formula & symmetry & case & method & result \\
\hline
Cu$_2$Al$_5$ & R$\bar{3}$m & - & OFR2 & electronic DOS in a window of about ±0.4 eV centered on the Fermi energy 0.345 states/eV per atom \\
Mg5In4Ga & P4/mmm & Cd substituting for In (site 2 of 2), 1 in 16 & r2SCAN & electronic DOS in a window of about ±0.4 eV centered on the Fermi energy 0.349 states/eV per atom \\
Zr$_2$Ir$_2$FeCo & C2/m & - & r2SCAN & electronic DOS in a window of about ±0.4 eV centered on the Fermi energy 0.781 states/eV per atom; spin polarization near the Fermi level -21.72 %; maximum local spin moment 2.819 μB; energy relative to the composition-weighted average of ZrIrCo and ZrIrFe in their Imma forms -41.76 meV atom⁻¹ \\
Fe$_6$Co$_3$Pt$_2$Ni & P4mm & iridium dopant on a cobalt site (14-fold site), 16.7% Ir & rVV10 & electronic DOS in a window of about ±0.4 eV centered on the Fermi energy 1.061 states/eV per atom; spin polarization near the Fermi level -36.56 %; total magnetic moment per cell 42.36 μB; maximum local spin moment 2.777 μB \\
Sc$_8$As$_3$Te$_4$S & R$\bar{3}$m & neutral tellurium-on-arsenic antisite defect, 32-atom cell & r2SCAN & electronic DOS in a window of about ±0.4 eV centered on the Fermi energy 0.473 states/eV per atom \\
Cr3Si-type Nb$_3$Si & - & calcium dopant on a niobium site, 1 in 24 & r2SCAN+SOC & electronic DOS in a window of about ±0.4 eV centered on the Fermi energy 0.911 states/eV per atom \\
V3Mo5N8 & P-6m2 & - & HLE17 & electronic DOS in a window of about ±0.4 eV centered on the Fermi energy 0.490 states/eV per atom \\
TiTaW$_6$ & P4/mmm & vanadium dopant on a tantalum site, 1 in 4 & HISS & electronic DOS in a window of about ±0.4 eV centered on the Fermi energy 0.513 states/eV per atom \\